Computed values

Crystal & Space group & Case & Theory & Remark & Result \\
\hline
MgNaAs & P-6m2 & - & HISS & - & calculated band gap 0.74 eV \\
Y2SiC2N6 & C2/m & - & DFT (LDA) & doubtful: it includes the strain energy of another functional's geometry & energy of mixing from Y2C3N6 and Y2Si3N6 in the C2/m structure 276.8 meV/atom \\
CuHfY & P4/nmm & - & r²SCAN+D3(BJ) & - & volume 21.8 Å³/atom \\
Co5In & P-62m & - & DFT-HSE06 & - & net moment 1.58 μB/atom \\
In5Al3N8 & Cm & - & DFT-HSE06 & - & calculated band gap 1.60 eV \\
InRuSc2 & P4/mmm & external pressure of 1.5 GPa & DFT-r2SCAN & - & density of states within about 0.2 eV of the Fermi level 0.312 states/eV per atom; mean Fermi velocity 6.058 10⁵ m/s \\
Cd2SnSe2S2 & Fmm2 & - & WC & doubtful: it includes the strain energy of another functional's geometry & energy of formation -0.46 eV/atom \\
AuAgSrBaO4 & P-1 & - & SevenNet-l3i5 (machine-learned potential) & - & transverse speed of sound in a polycrystal 1.924 km/s; elastic Debye temperature 247.2 K \\
Cu2AgPS4 & Pmn21 & (001) biaxial strain, ε_∥ = +1.6%, ε_⊥ = 0 & DFT-r2SCAN & - & calculated band gap 1.41 eV \\
Zn2La2AsSbO2 & P4mm & +1.6% isotropic strain within the (001) plane & DFT-r2SCAN & - & energy relative to the unstrained cell 4.770 meV/atom; mean in-plane stress, positive in tension 2.316 GPa \\
Zn4CoMn & P4/mmm & - & DFT-PBEsol & - & net moment 0.42 μB/atom \\
GaAl6BN8 & F-43m & at 6 GPa & DFT-PBEsol & without LO-TO splitting & top optical phonon 795 cm-1 \\